Formula, Case, Functional, Remark, Result
θ-Al2O3, "Fe interstitial (Fe_{i}), most stable configuration on the diffusion path", r2SCAN meta-GGA, not checked against measurements, "relaxation volume of the defect with charge +1, electron chemical potential at the VBM 12.7 Å^3; V_rel (q = +1, EF = CBM) 19.8 Å^3"
reaction Ru(cod)(CO)3* → Ru(cod)(CO)2* + CO* on Ru(0001) precovered with 7.5 NH per nm², "1.59 nm² cell, cod: 1,5-cyclooctadiene", rev-vdW-DF2, the layer has a lower arrangement that the search missed, transition-state Ru–C bond length for the bond being broken 2.91 angstrom; magnitude of the TS imaginary frequency with the slab atoms held fixed 58 cm⁻¹; total net Bader charge of the adsorbed species in the TS geometry -1.45 e; ZPE correction to the forward barrier -0.01 eV
Zr_Nb defect 4.1 Å beneath the Si-terminated (10-12) surface of NbSi2, -, rev-vdW-DF2, this method missed its lab check on pure metals, reaction energy ΔE for host + Zr(s) → Zr-substituted host + Nb(s) 0.13 eV
clean Mo(110) surface, "band of the symmetric Mo-C stretch of CH3 bonded to three Mo (one mode per cell) at the reacting site after the step OMe* → O* + CH3* (earlier: OMe is adsorbed alone), 1.1 nm² supercell", DFT (PBEsol), such values missed their lab check in r2SCAN+rVV10; the product may have lower forms, harmonic frequency 429 cm⁻¹
clean Rh(111) surface, "surface Rh atom (bonded to 9 Rh, and to 2 C of the adsorbate; 0.2 Å above the adsorbate-free surface's top heavy atom) beside intact adsorbed CpH, 1.01 nm⁻² coverage", PBEsol ΔSCF on r2SCAN+rVV10 geometries, "its lab check passed, but had no case like this", Rh 3d5/2 core-level binding energy relative to EF (calibrated against one experimental peak) 307.15 eV; Rh 3d5/2 core-level shift with respect to the substrate line -0.07 eV
amorphous InZnO_x (In/Zn = 1/3), "O atom (bonded to 1 In and 2 Zn at 1.97 to 2.10 Å), quenched structure 5, no defects", HSE06 on r2SCAN geometries, "such values missed their lab check; a learned potential made the glass; the sign means little, as η is near 1", C_Q(¹⁷O) -2.32 MHz
Ir(111) with a quarter monolayer of O adsorbed at fcc hollows in a (2×2) pattern, "Br atom (bonded to Ti) of intact adsorbed TiBr4, 0.98 nm⁻² coverage", r2SCAN+rVV10, "at best metastable, as a reacted form is lower; a bond of the surface opens", Br–Ti bond length 2.35 angstrom; z − z(top heavy atom of the adsorbate-free surface) 3.9 angstrom
Cu(110) clean surface, "reaction N2H4 → NHNH2* + H* (dissociative adsorption), surface cell area 1.08 nm²", transition-state theory on RPBE//r2SCAN+rVV10, r2SCAN+rVV10 missed its lab check on barriers, "log10 of the number of barrier crossings per second per free site from the gas at 1 Torr, 300 °C -3.8; log10 of the number of barrier crossings per second per free site from the gas at 1 Torr, 400 °C -3.0; log₁₀ of the first-order rate constant for reaction from the adsorbed state, in s⁻¹, at 100 °C -0.1; log₁₀ of the first-order rate constant for reaction from the adsorbed state, in s⁻¹, at 200 °C 2.6; log₁₀ of the first-order rate constant for reaction from the adsorbed state, in s⁻¹, at 300 °C 4.5; log₁₀ of the first-order rate constant for reaction from the adsorbed state, in s⁻¹, at 400 °C 5.8"